a 3-atom In cluster on TiN(111), with a full layer of NH in the places of the next N (lowest form found, unreacted with the surface) was studied in RPBE (remark: the same calculation in r2SCAN+rVV10 missed its lab check; an idealized termination), where its Eb = [n E_adatom/slab − E_cluster/slab − (n − 1) E_slab]/n equals -0.17 eV, its energy cost of splitting off one atom as an isolated adatom equals -0.26 eV and its cluster binding energy per atom with respect to atoms in vacuum (> 0 if bound) equals 1.00 eV. a cluster of 3 Ru atoms on the 2×1-reconstructed Ge(100) surface with one H adsorbed on each dimer atom (minimum-energy geometry found, adsorbate–surface reaction allowed) was studied in rev-vdW-DF2 (remark: the same calculation in r2SCAN+rVV10 missed its lab check; it reacts with the surface, and a lower structure may well be missing), where its Eb = [n E_adatom/slab − E_cluster/slab − (n − 1) E_slab]/n equals 0.19 eV. Within rev-vdW-DF2, Bi_4 cluster on uncovered β-Si3N4(0001) (most favorable adsorption geometry found, cluster unreacted with the surface) (remark: the same calculation in r2SCAN+rVV10 missed its lab check; the surface is metastable, as it has a lower form) is found to have an Eb = [n E_adatom/slab − E_cluster/slab − (n − 1) E_slab]/n of 0.75 eV, an energy cost of splitting off one atom as an isolated adatom of 0.88 eV, a cluster binding energy per atom with respect to atoms in vacuum (> 0 if bound) of 3.80 eV and a fragmentation energy into adsorbed clusters of 2 and 2 atoms of 0.72 eV. a 3-atom Ta cluster on α-cristobalite SiO2(101) with 2.4 OSiMe3 and 2.4 OH per nm² (lowest form found, unreacted with the surface) was studied in r2SCAN+rVV10 (remark: this method missed its lab check; an atom lies within the surface; rests on an intact structure that is metastable against reacting with the surface), where its Eb = [n E_adatom/slab − E_cluster/slab − (n − 1) E_slab]/n equals 3.12 eV, its energy per metal atom referenced to the bulk phase of the metal equals 4.35 eV and its cluster binding energy per atom with respect to atoms in vacuum (> 0 if bound) equals 3.95 eV.